Calculations on monoclinic Sr$_2$NiSn$_2$ (C2/m, #12) with DFT-r2SCAN yield a mean Bader charge (Sr) of 1.32 e, a mean Bader charge (Ni) of -0.71 e and a mean Bader charge (Sn) of -0.97 e. Calculations on orthorhombic SrMg$_5$Pt$_2$ (Immm, #71) with DFT-r2SCAN yield a mean Bader charge (Sr) of 1.38 e, a mean Bader charge (Mg) of 1.27 e and a mean Bader charge (Pt) of -3.87 e. Calculations on AuSb (Fm-3m) with DFT-r2SCAN yield a mean Bader charge (Au) of -0.57 e and a mean Bader charge (Sb) of 0.57 e. Calculations on trigonal CeCdI$_6$ (P$\bar{3}$1m, #162) with r2SCAN+rVV10 yield a mean Bader charge (Ce) of 1.84 e, a mean Bader charge (Cd) of 0.85 e and a mean Bader charge (I) of -0.45 e. With DFT-r2SCAN, we obtain for rhombohedral Fr$_2$KAl$_3$F$_{12}$ (R$\bar{3}$m, #166) a mean Bader charge (Fr) of 0.96 e, a mean Bader charge (K) of 0.90 e, a mean Bader charge (Al) of 2.64 e and a mean Bader charge (F) of -0.90 e. With r2SCAN+U, we obtain for tetragonal Cr$_2$PaTiO$_8$ (I$\bar{4}$m2, #119) a mean Bader charge (Cr) of 1.89 e, a mean Bader charge (Pa) of 3.04 e, a mean Bader charge (Ti) of 2.42 e and a mean Bader charge (O) of -1.15 e. Calculations on Ac2PuN4 (I4/mmm) with DFT-r2SCAN yield a mean Bader charge (Ac) of 2.05 e, a mean Bader charge (Pu) of 2.13 e and a mean Bader charge (N) of -1.56 e. Calculations on Tl4PaSe4 (C2/m) with r2SCAN+rVV10 yield a mean Bader charge (Tl) of 0.49 e, a mean Bader charge (Pa) of 2.08 e and a mean Bader charge (Se) of -1.01 e. Calculations on Ca3YS4 (Cmmm) with DFT-r2SCAN yield a mean Bader charge (Ca) of 1.47 e, a mean Bader charge (Y) of 1.88 e and a mean Bader charge (S) of -1.57 e. Calculations on monoclinic Nb$_2$SiTe$_4$ (P2$_1$/c, #14) with r2SCAN+rVV10 yield a mean Bader charge (Nb) of 1.09 e, a mean Bader charge (Si) of -0.06 e and a mean Bader charge (Te) of -0.53 e. Calculations on orthorhombic La$_2$SbS$_5$Br (Pnma, #62) with DFT-r2SCAN yield a mean Bader charge (La) of 1.97 e, a mean Bader charge (Sb) of 1.22 e, a mean Bader charge (S) of -0.89 e and a mean Bader charge (Br) of -0.70 e. With DFT-r2SCAN, we obtain for rhombohedral Cs$_2$KSc$_3$F$_{12}$ (R$\bar{3}$m, #166) a mean Bader charge (Cs) of 0.94 e, a mean Bader charge (K) of 0.91 e, a mean Bader charge (Sc) of 2.25 e and a mean Bader charge (F) of -0.79 e. Calculations on monoclinic Zr$_3$ZnIn (P2$_1$/m, #11) with DFT-r2SCAN yield a mean Bader charge (Zr) of 0.79 e, a mean Bader charge (Zn) of -1.07 e and a mean Bader charge (In) of -1.30 e. With DFT-r2SCAN, we obtain for tetragonal Sc$_2$Mg$_2$IrIn$_6$ (P4/mmm, #123) a mean Bader charge (Sc) of 1.34 e, a mean Bader charge (Mg) of 1.42 e, a mean Bader charge (Ir) of -1.36 e and a mean Bader charge (In) of -0.69 e. Calculations on triclinic Rb$_2$WClF$_6$ (P1, #1) with r2SCAN+U yield a mean Bader charge (Rb) of 0.91 e, a mean Bader charge (W) of 3.19 e, a mean Bader charge (Cl) of -0.83 e and a mean Bader charge (F) of -0.70 e. Calculations on BaSrMg2In2 (P-3m1) with DFT-r2SCAN yield a mean Bader charge (Ba) of 1.22 e, a mean Bader charge (Sr) of 1.25 e, a mean Bader charge (Mg) of 1.04 e and a mean Bader charge (In) of -2.27 e. Calculations on hexagonal La$_3$AgSiS$_7$ (P6$_3$, #173) with DFT-r2SCAN yield a mean Bader charge (Ag) of 0.25 e, a mean Bader charge (La) of 1.96 e, a mean Bader charge (Si) of 2.71 e and a mean Bader charge (S) of -1.26 e. Calculations on tetragonal Ba$_5$Ag$_2$Ga (I4/mcm, #140) with DFT-r2SCAN yield a mean Bader charge (Ba) of 0.94 e, a mean Bader charge (Ag) of -1.28 e and a mean Bader charge (Ga) of -2.06 e. With DFT-r2SCAN, we obtain for tetragonal Nb$_{14}$ZnSn (P4/mmm, #123) a mean Bader charge (Nb) of 0.11 e, a mean Bader charge (Zn) of -0.62 e and a mean Bader charge (Sn) of -0.92 e. With DFT-r2SCAN, we obtain for rhombohedral Cu$_4$SiP$_{10}$ (R3m, #160) a mean Bader charge (Cu) of 0.22 e, a mean Bader charge (Si) of 0.72 e and a mean Bader charge (P) of -0.16 e. Calculations on monoclinic Ba$_2$Ga$_3$Si$_2$ (C2/m, #12) with DFT-r2SCAN yield a mean Bader charge (Ba) of 1.19 e, a mean Bader charge (Ga) of -0.33 e and a mean Bader charge (Si) of -0.70 e. With DFT-r2SCAN, we obtain for trigonal V$_6$WAl$_2$ (P$\bar{3}$1m, #162) a mean Bader charge (V) of 0.25 e, a mean Bader charge (W) of -0.94 e and a mean Bader charge (Al) of -0.28 e. Calculations on cubic SrYMg$_4$ (F$\bar{4}$3m, #216) with DFT-r2SCAN yield a mean Bader charge (Sr) of 1.17 e, a mean Bader charge (Y) of 1.00 e and a mean Bader charge (Mg) of -0.54 e. Calculations on orthorhombic Ba$_2$GaGe$_3$ (Fmmm, #69) with DFT-r2SCAN yield a mean Bader charge (Ba) of 1.20 e, a mean Bader charge (Ga) of -0.23 e and a mean Bader charge (Ge) of -0.72 e.